Computed values

Compound  Space group  System  Functional  Result
BiTi₂Hf₂Sb  I4mm, tetragonal  -  vdW-DF-cx  density of states within about 0.2 eV of the Fermi level 0.636 states/eV per atom
ScGdSi  I4/mmm, tetragonal  +4.5% biaxial strain parallel to (001)  r2SCAN  density of states within about 0.2 eV of the Fermi level 0.457 states/eV per atom; spin polarisation near the Fermi level 69.61 %; largest spin moment on one atom 7.011 μB